Calculated properties

| Formula | Space group | Theory | Result |
|---|---|---|---|
| K2TeOF4 | Cmcm, no. 63 | r2SCAN | effective electron mass in the a direction 1.5 m0; electron effective mass along [010] 1.7 m0; electron mass parallel to the c-axis 3.0 m0 |
| ZrO2 | Pnma, no. 62 | r2SCAN | electron mass parallel to the c-axis 0.81 m0; electron effective mass along [010] 1.4 m0; effective electron mass in the a direction 1.6 m0 |
| Ho6WO12 | R-3, no. 148 | r2SCAN | effective mass of electrons in the (001) plane 12 m0; electron mass parallel to the c-axis 4.3 m0 |
| LaAgOS | P4bm, no. 100 | r2SCAN | effective mass of electrons in the (001) plane 0.43 m0; electron mass parallel to the c-axis 0.50 m0 |
| GdZn3As3 | P63/mmc, no. 194 | r2SCAN | effective mass of electrons in the (001) plane 0.39 m0; electron mass parallel to the c-axis 1.9 m0 |
| NaBeF3 | C2/c | r2SCAN | electron mass parallel to the c-axis 0.61 m0; electron effective mass along [010] 0.62 m0; me* (⊥ bc) 0.63 m0 |
| RbNaSrCl4 | P21/m, no. 11 | r2SCAN+rVV10 | electron effective mass along [010] 0.47 m0; electron mass in a direction 2° away from the perpendicular to the b–c plane 0.48 m0; electron effective mass at 2° from the c axis 0.49 m0 |
| LaMnGaO5 | Pbam, no. 55 | r2SCAN+U | electron effective mass along [010] 2.6 m0; electron mass parallel to the c-axis 4.7 m0; effective electron mass in the a direction 4.8 m0 |
| HgZn3(CO3)4 | R32 | r2SCAN | effective mass of electrons in the (001) plane 0.66 m0; electron mass parallel to the c-axis 1.5 m0 |
| Mg5FeCl12 | C2/m, no. 12 | r2SCAN+U+rVV10 | electron effective mass along [010] 4.9 m0; effective electron mass in the a direction 16 m0 |
| Li4NiRuO6 | C2, no. 5 | r2SCAN+U | effective electron mass at 9° to the ab-plane normal 5.2 m0; electron effective mass along [010] 7.3 m0 |
| AgNbMoO6 | P-31c | r2SCAN | effective mass of electrons in the (001) plane 1.4 m0; electron mass parallel to the c-axis 3.9 m0 |
| Rb2O2 | Cmce, no. 64 | r2SCAN | effective electron mass in the a direction 0.66 m0; electron mass parallel to the c-axis 1.5 m0; electron effective mass along [010] 3.1 m0 |
| Be2(BO3)Br | R-3c, no. 167 | r2SCAN | effective mass of electrons in the (001) plane 0.48 m0; electron mass parallel to the c-axis 0.43 m0 |
| Cs2NaFeH6 | P-3m1 | r2SCAN | effective mass of electrons in the (001) plane 4.4 m0; electron mass parallel to the c-axis 30 m0 |
| VOF3 | P21/c, no. 14 | r2SCAN+rVV10 | electron effective mass along [010] 4.4 m0; electron effective mass at 2° from the a axis 16 m0 |